Simulation summary

HSE06 ΔSCF on r2SCAN+rVV10 geometries gives a Si atom (bonded to 4 F, and to O of the surface) of intact adsorbed SiF4 on aminated m-HfO₂(001) surface with bridging NH₂ and bridging OH coverages of 3.8 and 3.8 nm⁻², respectively (0.95 nm⁻² coverage) (remark: its lab check passed, but had no case like this; the surface is metastable, as it has a lower form) a core-level Si 2p3/2 binding energy (from the vacuum level of the adsorbate-free surface, calibrated to one measured line) of 108.20 eV.

r2SCAN+rVV10 gives a shorted capacitor of polar (Pca21) Hf0.5Zr0.5O2 (001) between Ru(0001) electrodes (8 cation planes thick, ordered alloy, hcp Ru strained to fit the film, abrupt single-domain model, polarization counted from cubic fluorite, polarized from bottom to top, with one O moved from the film's outermost layer into the electrode at the bottom interface, one per 79 Å², neutral cell, planes counted from the interface that the polarization points away from) (remark: not checked against measurements; the electrode is strained by up to 5.9%) a density of states at the Fermi level in cation plane 1 of 0.060 per eV per cation, a density of states at the Fermi level in cation plane 2 of 0.0038 per eV per cation, a density of states at the Fermi level in cation plane 3 of 0.00022 per eV per cation, a density of states at the Fermi level in cation plane 4 of 1.8e-05 per eV per cation, a density of states at the Fermi level in cation plane 5 of 4.9e-05 per eV per cation and a density of states at the Fermi level in cation plane 6 of 0.00056 per eV per cation.